compound; space group; case; functional; result
monoclinic VPtS2Se2; Pm; -; PBE+D3(BJ); "crystallographic density Dx 6.926 g cm⁻³; mean nearest-neighbour (NN) spacing 2.378 angstrom; a-axis length 5.526 angstrom; lattice parameter b 3.500 angstrom; cell length c 5.804 angstrom; angle β between the conventional lattice vectors a and c 90.82 °"
B3P2N; -; two-dimensional (2D) nanosheet; HSE06@PBE; calculated energy band gap 1.52 eV
hexagonal InAlN2; P-6m2; -; r2SCAN; electron effective mass m* 0.16 mₑ
monoclinic Ag5In4Sn; Cm; -; PBEsol; formation enthalpy 0.00 eV/atom